Relaxed structures from a DFT study of interstitial Si near the interface of Si4O5N2 on Si(001)

They can include metastable forms and reference structures, such as a clean host or a free molecule. Learned potentials proposed many of the starting structures, and made any amorphous part.

A periodic cell (H6N22O54Si155, charge -1, net moment 1 μB), relaxed in r2SCAN:
237
Lattice="11.5491 0 0 0 11.5491 0 -0.5436 -0.5228 28.8671" pbc="T T T"
O 10.92 7.301 0.159
O 0.397 11.345 0.262
O 3.304 11.315 0.279
Si 10.303 11.416 0.471
Si 2.205 3.558 0.629
Si 9.304 3.845 0.552
O 5.137 6.022 0.554
Si 4.566 7.535 0.62
Si 4.944 11.248 0.597
Si 5.211 3.283 0.809
Si 9.471 7.452 0.994
Si 2.268 7.594 0.983
Si 1.849 11.347 1.081
Si 9.559 1.785 1.776
O 5.551 8.07 1.803
Si 9.547 9.586 1.936
Si 5.468 5.243 2.004
Si 1.789 5.529 1.981
Si 5.48 1.448 2.101
Si 1.84 1.821 2.191
Si 9.371 5.516 2.206
Si 1.815 9.426 2.348
Si 5.527 9.66 2.257
Si 7.574 1.713 3.216
Si 11.357 1.853 3.364
Si 7.376 5.614 3.377
Si 11.404 5.561 3.386
Si 7.607 9.656 3.358
Si 3.642 5.56 3.468
Si 11.336 9.459 3.483
Si 3.692 1.718 3.595
Si 3.683 9.565 3.711
Si 7.47 3.645 4.666
Si 7.485 7.613 4.667
Si 11.359 11.454 4.747
Si 7.569 -0.06 4.781
Si 11.379 3.698 4.799
Si 3.689 7.51 4.841
Si 11.349 7.498 4.772
Si 3.688 3.683 4.871
Si 3.633 11.447 5.022
Si 9.466 -0.093 6.143
Si 9.394 3.69 6.055
Si 9.395 7.529 6.086
Si 1.658 -0.111 6.224
Si 1.735 3.68 6.189
Si 5.633 3.672 6.167
Si 1.724 7.531 6.152
Si 5.631 7.555 6.151
Si 5.649 11.431 6.192
Si 9.395 5.588 7.436
Si 9.43 9.488 7.444
Si 9.432 1.826 7.495
Si 1.73 5.618 7.534
Si 5.636 5.619 7.51
Si 1.696 9.473 7.499
Si 5.608 9.482 7.516
Si 1.708 1.791 7.577
Si 5.615 1.78 7.557
Si 11.303 5.586 8.827
Si 3.638 9.493 8.833
Si 11.327 9.483 8.844
Si 3.668 1.777 8.882
Si 7.537 1.786 8.892
Si 11.323 1.81 8.89
Si 3.685 5.632 8.876
Si 7.546 5.598 8.871
Si 7.541 9.492 8.856
Si 11.289 7.531 10.138
Si 3.646 -0.149 10.222
Si 7.531 -0.138 10.248
Si 11.319 -0.13 10.215
Si 3.675 3.69 10.246
Si 7.565 7.547 10.173
Si 3.644 7.591 10.215
Si -0.186 3.702 10.267
Si 7.506 3.692 10.257
Si 1.633 7.519 11.486
Si 5.642 7.645 11.485
Si 9.441 -0.171 11.645
Si 1.7 -0.093 11.55
Si 5.577 -0.102 11.57
Si 9.428 3.647 11.597
Si 1.763 3.689 11.633
Si 5.582 3.721 11.634
Si 9.447 7.588 11.589
Si 9.475 5.611 12.838
Si 5.531 5.756 12.838
Si 1.634 9.479 12.752
Si 1.745 5.645 12.944
Si 5.679 9.544 12.897
Si 9.433 1.744 13.018
Si 1.729 1.758 13.024
Si 5.554 1.77 12.992
Si 9.439 9.477 13.062
Si 3.64 8.656 13.564
Si 7.507 5.766 14.04
Si -0.213 5.436 14.244
Si 3.678 6.048 14.283
Si -0.201 1.691 14.409
Si 7.477 1.719 14.357
Si 3.657 1.87 14.408
Si -0.107 9.397 14.354
Si 7.504 9.609 14.48
Si 7.327 3.84 15.288
Si -0.075 7.351 15.54
Si 7.508 7.536 15.59
Si 3.304 9.474 15.639
Si 3.575 3.925 15.65
Si -0.154 -0.258 15.78
Si -0.275 3.586 15.815
Si 7.606 -0.023 16.035
Si 3.709 0.152 16.021
Si 3.744 7.347 16.35
Si 9.069 3.854 16.756
Si 5.601 4.383 16.785
Si 9.498 7.086 16.763
Si 5.854 6.696 17.03
Si 1.664 0.341 17.097
Si 1.675 4.305 17.079
Si 1.617 6.756 17.08
H 1.338 1.798 17.166
Si 5.608 0.006 17.374
N 9.319 5.426 17.416
Si 9.699 -0.049 17.454
O 8.327 2.781 17.837
O 1.266 7.79 18.33
O 5.4 10.139 18.252
O 6.02 3.925 18.354
N 9.768 7.634 18.413
O 10.273 1.103 18.526
N 5.721 1.335 18.534
O 9.478 10.238 18.461
O 1.996 3.659 18.571
O 6.414 6.877 18.554
Si 6.928 2.618 18.666
Si 9.736 6.008 18.948
Si 1.853 -0.041 19.401
Si 9.399 8.939 19.419
O 11.174 5.468 19.477
O 3.41 8.669 19.555
Si 4.436 9.938 19.566
N 3.573 -0.104 19.652
Si 1.803 8.371 19.731
Si 4.566 1.313 19.842
Si 7.205 7.043 19.939
Si 10.873 1.318 20.039
N 1.052 1.486 20.026
N 7.822 8.665 20.04
Si 1.938 3.028 20.062
N 1.202 9.996 20.093
O 7.416 2.368 20.187
N 8.546 5.911 20.155
N 3.502 2.522 20.608
O 7.556 -0.296 20.823
Si 0.479 5.706 20.842
O 1.394 7.107 20.763
O 10.389 9.019 20.763
O 5.416 9.683 20.832
O 10.587 -0.01 20.913
O 10.141 2.502 20.885
O 1.354 4.298 20.997
H 6.2 6.827 20.981
Si 7.022 9.744 21.08
Si -0.105 10.2 21.191
Si 7.058 1.191 21.273
N 5.38 1.153 21.407
Si 9.055 5.63 21.755
H 2.91 0.526 22.123
Si 3.885 1.618 22.107
N 10.78 5.851 22.053
Si 9.27 2.662 22.265
O 8.645 4.149 22.262
O 8.025 1.634 22.494
O 8.138 6.688 22.578
O 7.329 9.269 22.617
O 0.519 10.394 22.69
Si 7.252 7.81 23.317
O 5.664 7.412 23.361
O 10.225 2.436 23.542
O 3.938 2.071 23.675
H 1.294 4.739 23.738
Si 10.985 6.154 23.732
O 10.818 7.741 24.072
Si 1.014 10.899 24.174
H 7.098 4.38 24.326
N 0.888 5.462 24.318
O 3.239 8.083 24.322
O 2.526 -0.069 24.378
O 9.675 5.529 24.479
O 0.08 0.565 24.674
Si 4.721 7.506 24.672
Si 3.584 1.044 24.925
Si 10.499 1.678 24.937
N 7.853 7.747 24.922
N 0.89 9.485 25.124
N 7.127 4.951 25.16
Si 8.401 6.084 25.318
Si 10.916 8.758 25.337
O 4.925 0.277 25.412
O 4.612 6.022 25.36
O 9.802 9.923 25.407
Si 2.212 8.505 25.529
O 9.208 0.93 25.572
N 5.391 8.618 25.802
O 10.979 2.811 25.972
Si 1.37 5.557 25.97
Si 7.07 8.831 26.024
N 7.281 10.553 26.001
O 3.033 1.945 26.149
Si 5.746 5.142 26.153
O 1.829 7.087 26.217
Si 8.907 11.022 26.213
O 2.497 4.477 26.393
Si 5.945 -0.081 26.639
O 2.977 9.396 26.627
O 10.885 7.926 26.718
N 5.11 3.668 26.775
N 8.88 6.158 26.944
Si 3.416 3.289 27.01
N 0.021 5.27 27.008
Si 4.466 9.104 27.15
O 6.506 1.296 27.287
Si -0.384 3.63 27.342
O 6.303 6.035 27.402
Si 10.469 6.52 27.424
O 7.457 8.386 27.545
O 9.23 11.018 27.805
Si 6.095 2.752 27.909
Si 7.632 6.799 27.942
N 5.114 10.536 27.862
O 0.747 2.831 28.162
O 4.375 7.884 28.187
O 9.921 3.618 28.338
O 7.456 3.449 28.432
H 1.207 7.328 28.497
N 3.205 2.99 28.719

A periodic cell (H6N22O54Si155, charge -2), relaxed in r2SCAN:
237
Lattice="11.5491 0 0 0 11.5491 0 -0.5436 -0.5228 28.8671" pbc="T T T"
O 10.926 7.309 0.153
O 0.411 11.338 0.26
O 3.308 11.314 0.291
Si 9.309 3.843 0.549
Si 10.318 11.41 0.482
O 5.133 6.025 0.555
Si 4.565 7.538 0.629
Si 4.949 11.254 0.612
Si 2.205 3.563 0.652
Si 5.204 3.284 0.817
Si 9.482 7.457 1
Si 2.27 7.596 1.001
Si 1.854 11.348 1.095
Si 9.575 1.779 1.768
O 5.563 8.074 1.799
Si 9.56 9.587 1.949
Si 5.473 5.246 2.006
Si 1.795 5.532 2.004
Si 5.488 1.451 2.107
Si 1.842 1.821 2.208
Si 9.387 5.518 2.2
Si 5.539 9.661 2.266
Si 1.822 9.429 2.367
Si 7.596 1.706 3.198
Si 11.353 1.85 3.38
Si 7.393 5.616 3.365
Si 11.404 5.56 3.405
Si 7.62 9.653 3.366
Si 3.654 5.562 3.48
Si 11.342 9.456 3.503
Si 3.7 1.719 3.606
Si 3.696 9.564 3.723
Si 7.502 3.636 4.63
Si 7.5 7.607 4.671
Si 7.583 -0.057 4.779
Si 11.369 3.696 4.818
Si 11.354 7.496 4.797
Si 11.361 11.45 4.768
Si 3.7 3.684 4.88
Si 3.701 7.509 4.856
Si 3.646 11.448 5.034
Si 5.685 3.664 6.119
Si 9.38 3.695 6.082
Si 9.396 7.527 6.111
Si 1.668 -0.11 6.236
Si 9.464 -0.099 6.165
Si 1.734 3.679 6.188
Si 1.735 7.528 6.169
Si 5.651 7.551 6.155
Si 5.67 11.434 6.191
Si 5.65 1.8 7.528
Si 9.429 1.819 7.519
Si 1.743 5.607 7.54
Si 5.687 5.585 7.467
Si 9.388 5.597 7.478
Si 1.712 9.474 7.512
Si 5.617 9.486 7.515
Si 9.418 9.483 7.476
Si 1.719 1.797 7.581
Si 3.712 1.805 8.836
Si 3.748 5.569 8.798
Si 11.313 5.589 8.846
Si 3.658 9.507 8.838
Si 11.333 9.494 8.848
Si 7.529 1.77 8.922
Si 11.332 1.815 8.899
Si 7.527 5.636 8.926
Si 7.522 9.493 8.901
Si 3.695 7.52 10.09
Si 11.277 7.547 10.136
Si 3.657 -0.099 10.185
Si 11.3 -0.125 10.22
Si 3.671 3.685 10.236
Si 7.488 -0.149 10.315
Si -0.169 3.702 10.283
Si 7.511 3.692 10.263
Si 7.498 7.585 10.283
Si 1.716 7.451 11.309
Si 1.707 -0.04 11.485
Si 5.506 -0.154 11.638
Si 5.58 3.696 11.617
Si 9.434 3.658 11.603
Si 9.45 7.616 11.613
Si 5.512 7.658 11.578
Si 9.437 -0.154 11.661
Si 1.772 3.725 11.659
Si 2.586 9.464 12.034
Si 9.477 5.626 12.841
Si 5.528 5.704 12.845
Si 1.737 1.761 13.025
Si 5.558 1.758 12.999
Si 9.44 1.761 13.036
Si 1.764 5.747 12.96
Si 5.418 9.523 13.087
Si 9.429 9.507 13.079
Si 7.508 5.776 14.043
Si 1.792 8.655 14.018
Si -0.213 5.492 14.243
Si 3.702 5.747 14.33
Si -0.186 1.737 14.423
Si 7.479 1.706 14.37
Si 3.666 1.826 14.421
Si 7.474 9.616 14.472
Si 11.257 9.465 14.566
Si 3.792 9.468 14.848
Si 7.34 3.839 15.276
Si -0.167 7.369 15.582
Si 7.515 7.546 15.592
Si 3.618 3.833 15.726
Si -0.26 3.649 15.809
Si -0.227 -0.156 15.856
Si 3.748 -0.013 15.905
Si 7.617 -0.049 16.046
Si 3.82 7.455 16.029
Si 9.068 3.845 16.756
Si 5.65 4.409 16.804
Si 9.458 7.038 16.79
Si 1.686 6.889 16.94
Si 5.833 6.731 17
Si 1.726 0.224 17.054
H 1.679 1.719 17.112
Si 1.709 4.381 17.064
Si 5.597 -0.022 17.34
Si 9.659 -0.001 17.511
N 9.232 5.395 17.471
O 8.315 2.735 17.795
O 1.363 7.84 18.264
O 5.38 10.129 18.253
O 6.051 3.926 18.369
N 9.744 7.617 18.439
N 5.694 1.331 18.498
O 9.491 10.246 18.488
O 10.214 1.132 18.609
Si 6.928 2.592 18.64
O 1.978 3.711 18.564
O 6.325 6.928 18.562
Si 9.688 5.994 18.974
Si 1.847 -0.038 19.377
Si 9.39 8.937 19.426
O 11.131 5.443 19.482
O 3.418 8.678 19.601
Si 4.433 9.95 19.578
N 3.564 -0.093 19.656
Si 1.808 8.383 19.705
Si 4.556 1.324 19.82
Si 7.16 7.06 19.93
N 1.048 1.499 20
Si 1.929 3.047 20.04
N 7.807 8.672 20.046
Si 10.871 1.334 20.084
N 1.188 10.002 20.075
O 7.431 2.34 20.157
N 8.494 5.917 20.176
N 3.494 2.538 20.59
O 1.358 7.112 20.713
O 7.564 -0.291 20.842
Si 0.453 5.707 20.827
O 10.376 9.03 20.777
O 5.414 9.714 20.849
O 10.156 2.523 20.938
O 10.611 0.01 20.973
O 1.341 4.308 20.994
H 6.171 6.854 20.991
Si 7.02 9.752 21.089
Si -0.101 10.198 21.193
Si 7.055 1.197 21.266
N 5.375 1.173 21.386
Si 9.027 5.642 21.764
N 10.761 5.86 22.05
H 2.9 0.544 22.114
Si 3.88 1.633 22.089
Si 9.253 2.68 22.292
O 8.622 4.163 22.284
O 8.003 1.654 22.498
O 8.126 6.697 22.604
O 7.324 9.281 22.63
O 0.551 10.363 22.687
Si 7.241 7.824 23.331
O 5.654 7.426 23.373
O 10.191 2.456 23.58
O 3.94 2.075 23.663
H 1.307 4.776 23.722
Si 10.976 6.167 23.727
O 10.811 7.756 24.06
Si 1.02 10.894 24.166
H 7.09 4.396 24.329
N 0.881 5.476 24.316
O 3.233 8.09 24.333
O 2.527 -0.063 24.378
O 9.674 5.545 24.49
O 0.071 0.56 24.64
Si 4.715 7.516 24.686
Si 3.587 1.052 24.919
Si 10.504 1.676 24.95
N 7.844 7.758 24.935
N 0.886 9.491 25.132
N 7.122 4.961 25.166
Si 8.395 6.097 25.325
Si 10.912 8.764 25.332
O 4.927 0.286 25.412
O 4.608 6.031 25.371
O 9.796 9.927 25.405
Si 2.206 8.51 25.541
O 9.221 0.933 25.605
N 5.383 8.629 25.813
O 11.024 2.795 25.977
Si 1.364 5.561 25.969
Si 7.063 8.84 26.039
N 7.279 10.561 26.011
O 3.034 1.954 26.143
Si 5.744 5.149 26.164
O 1.828 7.088 26.225
Si 8.908 11.02 26.228
O 2.49 4.478 26.391
Si 5.941 -0.072 26.646
O 2.97 9.404 26.636
O 10.883 7.922 26.706
N 5.106 3.676 26.781
N 8.874 6.166 26.95
Si 3.412 3.294 27.016
N 0.016 5.27 27.004
Si 4.459 9.114 27.163
O 6.504 1.305 27.288
Si -0.38 3.629 27.345
O 6.302 6.043 27.411
Si 10.466 6.522 27.422
O 7.449 8.393 27.558
O 9.237 10.993 27.815
Si 6.087 2.757 27.921
N 5.11 10.546 27.867
Si 7.631 6.806 27.955
O 0.736 2.841 28.191
O 4.364 7.888 28.191
O 9.895 3.61 28.299
O 7.444 3.455 28.45
H 1.21 7.326 28.514
N 3.198 2.992 28.722

A periodic cell (H6N22O54Si155, charge -1, net moment 1 μB), relaxed in r2SCAN:
237
Lattice="11.5491 0 0 0 11.5491 0 -0.5436 -0.5228 28.8671" pbc="T T T"
O 10.933 7.325 0.153
O 3.314 11.342 0.303
O 0.414 11.367 0.275
Si 10.32 11.431 0.489
Si 9.312 3.858 0.551
O 5.132 6.044 0.56
Si 4.568 7.558 0.633
Si 4.956 11.272 0.615
Si 2.207 3.577 0.651
Si 5.207 3.298 0.82
Si 9.489 7.476 0.998
Si 2.272 7.619 0.999
Si 1.859 11.373 1.105
Si 9.576 1.803 1.784
O 5.56 8.09 1.811
Si 5.476 5.265 2.007
Si 1.8 5.554 2
Si 9.566 9.604 1.952
Si 5.495 1.472 2.122
Si 1.846 1.845 2.22
Si 9.397 5.539 2.197
Si 5.543 9.679 2.27
Si 1.826 9.449 2.37
Si 7.601 1.74 3.226
Si 11.358 1.879 3.393
Si 7.4 5.647 3.358
Si 11.412 5.588 3.405
Si 7.625 9.675 3.369
Si 3.657 5.587 3.481
Si 11.347 9.48 3.507
Si 3.705 1.745 3.618
Si 3.699 9.587 3.727
Si 7.51 3.693 4.65
Si 7.505 7.629 4.676
Si 11.366 -0.076 4.774
Si 7.591 -0.039 4.789
Si 11.377 3.732 4.826
Si 11.362 7.521 4.801
Si 3.704 3.716 4.888
Si 3.704 7.533 4.859
Si 3.648 -0.079 5.039
Si 5.683 3.727 6.132
Si 9.396 3.746 6.101
Si 9.405 7.553 6.116
Si 1.671 -0.086 6.242
Si 5.673 -0.091 6.193
Si 9.474 -0.082 6.176
Si 1.74 3.721 6.2
Si 1.741 7.557 6.177
Si 5.654 7.578 6.157
Si 5.673 1.843 7.503
Si 9.425 1.851 7.506
Si 5.659 5.641 7.51
Si 9.413 5.646 7.517
Si 1.716 9.501 7.522
Si 5.621 9.507 7.516
Si 9.435 9.495 7.493
Si 1.721 1.829 7.575
Si 1.75 5.647 7.566
Si 3.735 1.89 8.789
Si 3.659 9.555 8.848
Si 7.534 1.789 8.917
Si 11.323 1.851 8.878
Si 11.347 5.65 8.909
Si 3.719 5.67 8.879
Si 7.527 5.65 8.93
Si 7.527 9.508 8.898
Si 11.352 9.499 8.878
Si 3.691 -0.001 10.127
Si 11.277 -0.09 10.186
Si 3.682 3.725 10.234
Si 3.636 7.644 10.233
Si 7.495 -0.135 10.304
Si -0.178 3.717 10.285
Si 7.511 3.703 10.264
Si 7.503 7.595 10.274
Si 11.337 7.6 10.258
Si 1.703 0.089 11.374
Si 5.512 -0.142 11.629
Si 1.773 3.654 11.63
Si 5.583 3.695 11.621
Si 9.429 3.654 11.607
Si 1.706 7.485 11.616
Si 9.435 7.612 11.623
Si 5.545 7.657 11.595
Si 9.435 -0.146 11.659
Si 2.769 9.683 11.83
Si 9.469 5.618 12.845
Si 5.525 5.697 12.85
Si 1.73 1.746 13.038
Si 5.554 1.755 13.002
Si 9.431 1.758 13.04
Si 1.761 5.57 12.979
Si 5.479 9.523 13.087
Si 9.402 9.501 13.066
Si 1.77 8.888 13.697
Si 7.502 5.758 14.052
Si -0.225 5.439 14.253
Si 3.7 5.669 14.341
Si -0.198 1.702 14.424
Si 7.472 1.693 14.372
Si 3.662 1.768 14.422
Si 11.246 9.412 14.523
Si 7.488 9.604 14.499
Si 3.775 9.344 14.762
Si 7.332 3.822 15.28
Si -0.171 7.33 15.579
Si 7.508 7.525 15.605
Si 3.611 3.77 15.744
Si -0.222 -0.208 15.842
Si -0.274 3.603 15.827
Si 3.723 -0.117 15.857
Si 3.795 7.386 16.024
Si 7.609 -0.056 16.054
Si 9.058 3.819 16.76
Si 5.638 4.377 16.809
Si 9.453 7.02 16.801
Si 1.727 0.164 17.046
Si 5.819 6.703 17.007
Si 1.671 6.848 16.954
H 1.707 1.661 17.075
Si 1.696 4.342 17.067
Si 5.578 -0.07 17.326
Si 9.657 -0.045 17.505
N 9.242 5.373 17.464
O 8.302 2.701 17.782
O 5.362 10.082 18.234
O 1.349 7.809 18.263
O 6.044 3.894 18.366
N 9.749 7.591 18.441
N 5.665 1.297 18.466
O 9.479 10.208 18.479
O 10.218 1.099 18.581
Si 6.912 2.55 18.625
O 1.965 3.68 18.561
O 6.309 6.897 18.564
Si 9.688 5.966 18.978
Si 1.839 -0.076 19.377
Si 9.384 8.907 19.434
O 11.129 5.412 19.481
N 3.555 -0.13 19.641
O 3.408 8.641 19.589
Si 4.423 9.912 19.571
Si 1.798 8.349 19.709
Si 4.543 1.289 19.811
Si 7.15 7.028 19.934
N 1.04 1.464 19.982
Si 1.92 3.013 20.04
N 7.798 8.639 20.04
Si 10.862 1.304 20.068
O 7.419 2.294 20.135
N 1.179 9.968 20.074
N 8.489 5.89 20.172
N 3.485 2.504 20.578
O 1.355 7.077 20.711
O 7.557 -0.323 20.824
Si 0.446 5.675 20.833
O 10.369 9.003 20.78
O 5.408 9.681 20.836
O 10.596 -0.023 20.948
O 10.146 2.493 20.919
O 1.331 4.271 20.991
H 6.159 6.82 20.991
Si 7.013 9.723 21.084
Si -0.108 10.175 21.197
Si 7.05 1.163 21.257
N 5.369 1.141 21.37
Si 9.021 5.621 21.768
H 2.9 0.517 22.109
Si 3.879 1.606 22.084
N 10.755 5.841 22.051
Si 9.25 2.655 22.283
O 8.616 4.138 22.272
O 8.001 1.627 22.482
O 8.116 6.681 22.596
O 7.323 9.264 22.622
O 0.547 10.364 22.683
Si 7.239 7.811 23.334
O 5.652 7.42 23.376
O 10.19 2.442 23.569
O 3.943 2.061 23.652
H 1.288 4.756 23.738
Si 10.973 6.164 23.729
O 10.808 7.755 24.055
Si 1.022 10.893 24.166
H 7.087 4.391 24.342
N 0.88 5.478 24.317
O 3.235 8.096 24.336
O 2.53 -0.066 24.378
O 9.668 5.542 24.487
O 0.074 0.559 24.636
Si 4.715 7.521 24.692
Si 3.59 1.05 24.919
Si 10.509 1.676 24.948
N 7.845 7.757 24.934
N 0.887 9.489 25.128
N 7.12 4.963 25.174
Si 8.395 6.095 25.331
Si 10.911 8.764 25.328
O 4.932 0.29 25.413
O 4.607 6.039 25.382
O 9.798 9.929 25.41
Si 2.207 8.513 25.544
O 9.228 0.938 25.61
N 5.386 8.639 25.813
O 11.034 2.801 25.968
Si 1.365 5.564 25.971
Si 7.066 8.846 26.037
N 7.284 10.568 26.014
O 3.039 1.959 26.139
Si 5.743 5.157 26.172
O 1.83 7.091 26.227
Si 8.913 11.025 26.234
O 2.489 4.48 26.391
Si 5.947 -0.062 26.647
O 2.97 9.409 26.641
O 10.885 7.922 26.702
N 5.107 3.683 26.788
Si 3.414 3.298 27.015
N 0.018 5.272 27.008
N 8.877 6.168 26.955
Si 4.462 9.127 27.163
O 6.509 1.315 27.292
Si -0.378 3.63 27.341
O 6.304 6.051 27.418
Si 10.469 6.526 27.422
O 7.456 8.4 27.555
O 9.24 11.006 27.822
Si 6.09 2.766 27.924
N 5.112 10.56 27.871
Si 7.634 6.815 27.956
O 0.735 2.846 28.195
O 4.376 7.907 28.199
O 9.893 3.603 28.292
O 7.441 3.469 28.464
H 1.212 7.353 28.512
N 3.2 3 28.725

A periodic cell (H6N22O54Si155, charge +2), relaxed in r2SCAN:
237
Lattice="11.5491 0 0 0 11.5491 0 -0.5436 -0.5228 28.8671" pbc="T T T"
O 10.914 7.287 0.165
O 0.397 11.345 0.292
O 3.307 11.321 0.316
Si 10.303 11.412 0.481
Si 2.199 3.549 0.638
Si 9.297 3.841 0.559
O 5.148 6.017 0.58
Si 4.572 7.529 0.639
Si 4.949 11.246 0.607
Si 5.2 3.274 0.81
Si 9.466 7.44 0.994
Si 2.271 7.583 0.991
Si 1.848 11.345 1.104
Si 9.56 1.783 1.793
O 5.539 8.059 1.843
Si 9.551 9.574 1.941
Si 5.47 5.227 2.018
Si 1.792 5.521 1.997
Si 5.486 1.448 2.122
Si 1.838 1.82 2.217
Si 9.375 5.51 2.221
Si 5.531 9.656 2.268
Si 1.818 9.414 2.359
Si 7.583 1.715 3.241
Si 11.351 1.854 3.39
Si 7.382 5.601 3.398
Si 11.407 5.552 3.404
Si 7.615 9.646 3.366
Si 3.645 5.555 3.483
Si 11.337 9.448 3.491
Si 3.697 1.718 3.611
Si 3.685 9.562 3.721
Si 7.49 3.644 4.708
Si 7.492 7.605 4.68
Si 7.579 -0.072 4.793
Si 11.379 3.698 4.835
Si 11.356 7.49 4.786
Si 11.361 11.442 4.757
Si 3.695 3.682 4.892
Si 3.695 7.507 4.85
Si 3.637 11.443 5.032
Si 9.409 3.706 6.126
Si 9.404 7.515 6.1
Si 9.474 -0.113 6.162
Si 1.745 3.679 6.215
Si 5.638 3.668 6.192
Si 1.734 7.526 6.163
Si 5.635 7.547 6.161
Si 1.662 11.43 6.229
Si 5.654 11.419 6.196
Si 9.451 1.798 7.523
Si 5.646 5.62 7.529
Si 9.413 5.623 7.518
Si 1.702 9.472 7.509
Si 5.616 9.476 7.524
Si 9.442 9.462 7.461
Si 1.718 1.773 7.588
Si 5.624 1.758 7.567
Si 1.738 5.623 7.556
Si 3.645 9.47 8.843
Si 3.677 1.767 8.896
Si 7.541 1.78 8.902
Si 11.351 1.8 8.917
Si 3.694 5.628 8.886
Si 7.527 5.625 8.929
Si 11.348 5.627 8.903
Si 7.545 9.459 8.865
Si 11.344 9.458 8.864
Si 3.657 -0.174 10.241
Si 7.612 -0.166 10.225
Si 11.291 -0.162 10.222
Si 3.68 3.682 10.242
Si 3.651 7.582 10.235
Si -0.187 3.696 10.279
Si 7.526 3.68 10.263
Si -0.192 7.579 10.254
Si 7.533 7.575 10.263
Si 1.671 -0.18 11.624
Si 5.662 -0.162 11.59
Si 9.433 3.648 11.612
Si 1.767 3.673 11.609
Si 5.592 3.704 11.604
Si 1.736 7.532 11.625
Si 5.575 7.643 11.58
Si 9.454 7.597 11.621
Si 9.455 -0.158 11.69
Si 9.475 5.611 12.843
Si 5.538 5.699 12.857
Si 3.686 -0.145 13.05
Si 5.598 1.788 13.02
Si 9.443 1.766 13.046
Si 1.741 5.582 12.97
Si 1.704 1.782 13.059
Si 1.753 9.419 13.075
Si 5.647 9.491 13.113
Si 9.438 9.482 13.065
Si 7.514 5.776 14.048
Si -0.225 5.431 14.254
Si 3.685 5.682 14.303
Si 7.5 1.72 14.411
Si -0.184 9.412 14.423
Si -0.21 1.698 14.468
Si 3.666 1.886 14.499
Si 7.573 9.629 14.543
Si 3.702 9.392 14.58
Si 7.318 3.863 15.293
Si -0.137 7.35 15.537
Si 7.528 7.543 15.601
Si -0.194 -0.246 15.826
Si -0.279 3.615 15.847
Si 3.591 3.887 15.815
Si 3.728 -0.103 15.862
Si 3.725 7.405 15.945
Si 7.632 -0.017 16.082
Si 9.055 3.855 16.765
Si 5.639 4.447 16.831
Si 9.482 7.079 16.8
H 1.732 1.668 17.021
Si 5.802 6.796 16.984
Si 1.642 6.879 16.973
Si 1.724 0.169 17.056
Si 1.656 4.379 17.115
Si 5.605 -0.047 17.346
N 9.286 5.421 17.421
Si 9.686 -0.048 17.51
O 8.296 2.745 17.777
O 1.343 7.871 18.242
O 5.353 10.097 18.204
N 5.651 1.339 18.44
O 6.048 3.945 18.366
N 9.772 7.625 18.427
O 10.252 1.116 18.539
O 6.294 6.968 18.53
O 9.467 10.219 18.469
Si 6.907 2.588 18.631
O 1.968 3.684 18.564
Si 9.703 5.995 18.968
Si 1.847 -0.062 19.406
Si 9.385 8.924 19.446
O 11.143 5.435 19.459
N 3.565 -0.113 19.614
O 3.409 8.657 19.553
Si 4.426 9.925 19.564
Si 1.801 8.372 19.713
Si 4.54 1.312 19.817
Si 7.142 7.046 19.923
N 1.045 1.473 19.968
N 7.798 8.652 20.03
Si 10.865 1.316 20.058
O 7.415 2.301 20.122
Si 1.923 3.026 20.058
N 8.486 5.905 20.135
N 1.186 9.987 20.08
N 3.487 2.515 20.582
O 1.359 7.089 20.681
O 7.557 -0.314 20.806
Si 0.443 5.69 20.834
O 10.378 9.012 20.773
O 5.413 9.691 20.814
O 10.589 -0.02 20.91
O 10.145 2.5 20.897
O 1.324 4.283 20.983
H 6.132 6.814 20.953
Si 7.017 9.734 21.089
Si -0.11 10.189 21.209
Si 7.056 1.169 21.257
N 5.374 1.15 21.356
Si 9.013 5.635 21.752
N 10.748 5.861 22.034
H 2.91 0.514 22.094
Si 3.887 1.606 22.098
O 8.617 4.145 22.233
Si 9.258 2.667 22.278
O 8.01 1.636 22.47
O 8.095 6.701 22.548
O 7.318 9.27 22.618
O 0.533 10.382 22.686
Si 7.228 7.812 23.332
O 5.642 7.426 23.364
O 10.198 2.445 23.558
O 3.952 2.049 23.659
Si 10.964 6.158 23.728
H 1.206 4.669 23.77
O 10.809 7.743 24.071
Si 1.012 10.894 24.183
H 7.079 4.364 24.34
N 0.864 5.455 24.309
O 3.227 8.093 24.332
O 2.524 -0.071 24.368
O 9.641 5.53 24.449
O 0.067 0.563 24.646
Si 4.705 7.51 24.685
Si 3.585 1.034 24.927
Si 10.492 1.673 24.947
N 7.84 7.742 24.927
N 0.88 9.485 25.133
N 7.108 4.947 25.165
Si 8.384 6.076 25.321
Si 10.907 8.755 25.345
O 4.922 0.27 25.419
O 4.597 6.025 25.368
O 9.792 9.918 25.419
Si 2.2 8.502 25.542
O 9.205 0.926 25.587
N 5.381 8.616 25.818
O 10.991 2.8 25.977
Si 1.353 5.548 25.966
Si 7.062 8.828 26.037
N 7.276 10.549 26.017
O 3.027 1.944 26.14
Si 5.729 5.142 26.159
O 1.81 7.077 26.212
Si 8.902 11.018 26.227
O 2.478 4.467 26.394
Si 5.941 -0.082 26.649
O 10.876 7.916 26.722
O 2.962 9.379 26.655
N 5.098 3.667 26.786
N 8.871 6.146 26.946
Si 3.404 3.284 27.008
N 0.01 5.258 27.014
Si 4.458 9.101 27.165
O 6.503 1.295 27.298
Si -0.393 3.621 27.349
O 6.289 6.031 27.411
Si 10.46 6.51 27.425
O 7.456 8.378 27.556
O 9.229 11.016 27.822
Si 6.086 2.75 27.913
Si 7.622 6.789 27.941
N 5.105 10.539 27.875
O 0.724 2.821 28.19
O 4.386 7.894 28.222
O 9.901 3.603 28.335
O 7.434 3.451 28.469
H 1.202 7.314 28.508
N 3.194 2.981 28.725
